{"compound": "In-Ga-Zn oxide (amorphous, 3:1:1 metal atomic ratio)", "system": "O atom (bonded to 3 In; 2.98 Å from the defect) at an O vacancy holding two H (charge +2; as one H on metal and a hydroxyl; the missing O was bonded to 4 In; nearest metals In at 2.1 Å, In at 2.5 Å, In at 2.6 Å, In at 3.1 Å and In at 3.7 Å)", "method": "LAK on r²SCAN geometries", "remark": "such values missed their lab check; a learned potential made the glass", "¹⁷O quadrupolar coupling constant C_Q [MHz]": 5.00}
{"compound": "rutile SnO2", "space_group": "P42/mnm", "system": "Ca on Sn's site, charge +1, spin 3/2, about Cs symmetry, nucleus: Sn with 6 O at 1.99 to 2.15 Å, 2.15 Å from the atom with the most spin", "method": "DD-PBE0 on HSE06 geometries", "remark": "the ground state is unsure; the isotropic part lacks core polarization", "¹¹⁹Sn isotropic hyperfine parameter [MHz]": 43.7, "¹¹⁹Sn dipolar hyperfine coupling T (A∥ = a_iso + 2T) [MHz]": 1.54}
{"compound": "β-Si₃N₄(0001) with 6.0 NH₂/nm² and 6.0 NH/nm²", "system": "band of the scissor of NH2 bonded to Si (mixed with the scissor of NH2 bonded to Hf; scissor of NH2 bonded to Hf and Si; 4 modes per cell) at the reacting site after the step N-HfCl(NH2)2* + NH3 → N-Hf(NH2)3* + HCl (earlier: HfCl4 binds at N-H and loses Cl as HCl, then NH3 replaces the grafted group's Cl with NH2, releasing HCl (twice)), lateral cell size 1.5 nm²", "method": "rev-vdW-DF2", "remark": "such values missed their lab check in r2SCAN+rVV10; the product may have lower forms", "harmonic vibrational frequency (intensity-weighted average) [cm⁻¹]": 1531}
{"compound": "In-Ga-Zn oxide (amorphous, 1:2:1 metal atomic ratio)", "system": "In atom (with a share of the trapped electrons; neighbours O at 2.10, 2.19, 2.25 and 2.30 Å; nearest metal Ga at 2.67 Å; 1.52 Å from the defect) at an O vacancy with one H 3.5 Å away (charge -1; as H on metal; the missing O was bonded to 1 In and 2 Ga; the metals nearest to the vacant site are In at 1.5 Å, Ga at 1.7 Å, In at 2.6 Å, Ga at 2.9 Å and Ga at 3.2 Å)", "method": "LAK ΔSCF on r²SCAN geometries", "remark": "not checked against measurements; a learned potential made the glass; metals trap two of the electrons, and in HSE06 such forms are almost never as stable as charge +1; without the cell's charged background, about 0.2 eV higher per unit of positive charge", "EB(In 3d) − ⟨EB(In 3d, defect-free film)⟩ [eV]": -0.86}
{"compound": "gaseous Se(NH2)(NEt2)", "system": "name: amido(diethylamido)selenium", "method": "PBE0-D3(BJ)//ωB97X-D3(BJ)", "remark": "not checked against measurements; the ion is at best metastable", "adiabatic ionization energy [eV]": 7.07, "EA_adiab [eV]": -0.01, "vertical electron detachment energy of the anion [eV]": 1.53}
{"compound": "substitutional Ti impurity at a lattice site 2.5 Å beneath the (111) surface of Mo", "method": "BEEF-vdW on rescaled rev-vdW-DF2 geometries", "remark": "the same calculation in rev-vdW-DF2 missed its lab check on pure metals", "substitutional energy of Ti at the Mo site (μ_Ti and μ_Mo from the pure solids) [eV]": -0.62, "segregation energy ΔE_seg referenced to a like site 5.2 Å beneath the surface (negative values favour this site) [eV]": -0.06}
{"compound": "N-vacancy defect near the interface between Si₃N₄ and GaN(1-100)", "system": "interface 2, depth 2.5 Å into a-Si₃N₄, 3 silicon neighbors", "method": "r²SCAN", "remark": "one site in one model; the same calculation in HSE06 missed its lab check", "effective correlation energy U for defect charge q = +1 [eV]": 2.26, "effective correlation energy U for defect charge q = 0 [eV]": 0.74}
{"compound": "gas-phase dissociative ionization e⁻ + PtCl2(PMe3) → PtCl(PMe3)⁺ + Cl + 2 e⁻", "method": "r²SCAN-D4//ωB97X-D3(BJ)", "remark": "not checked against measurements", "thermodynamic threshold energy at 0 K [eV]": 11.04}
{"compound": "freestanding (010)-oriented HfO₂ thin film 6 cation layers thick, cut from the ferroelectric orthorhombic Pca2_1 phase", "system": "polar axis c, 2×1 cell, bare, doped with 1 Ti for Hf per 53 Å² cell, dopants in the outermost cation layer at the face with the higher vacuum level before doping", "method": "r²SCAN+rVV10", "remark": "not checked against measurements", "dopant solution energy (rutile TiO₂ consumed, monoclinic HfO₂ formed) [eV per Ti]": -0.663, "doping-induced change in the vacuum-level step (face with the higher undoped vacuum level minus face with the lower) [eV]": -0.20}
{"compound": "parallel MoS₂ bilayer whose stacking order changes from AbA BcB to AbA CaC as one layer slides over the other", "system": "anion sites in capitals, lowest plane first, at a biaxial strain of +2%", "method": "optB86b-vdW", "remark": "not checked against measurements", "interlayer shear strength [MPa]": 507}
{"compound": "zinc- and germanium-codoped wurtzite GaN, with 25% and 25% of cation sites occupied, respectively", "system": "zero stress, one Ga₂₄Zn₁₂Ge₁₂N₄₈ SQS supercell, best unconstrained minimum-energy path found for switching 48 f.u.", "method": "PBEsol", "remark": "not checked against measurements", "polarization switching barrier [meV per formula unit]": 108.5}
{"compound": "palladium silicide (Pd₂Si)", "space_group": "P-62m", "system": "Fe impurity, rich limits from the elemental reference phases or the onset of spontaneous vacancy formation, neglecting secondary compound phases", "method": "RPBE on r²SCAN geometries", "remark": "not checked against measurements; this route is in doubt", "equilibrium interstitial diffusion activation energy Q in the Pd-rich limit, measured from its lowest-energy site [eV]": 2.68, "equilibrium interstitial diffusion activation energy Q in the Si-rich limit, measured from its lowest-energy site [eV]": 2.41}